r2SCAN gives intermetallic Y$_{2}$Pd$_{2}$In [P4/mbm] a mean Bader basin volume (Y) of 15.6 Å³, a mean Bader basin volume (Pd) of 25.3 Å³ and a mean Bader basin volume (In) of 28.1 Å³.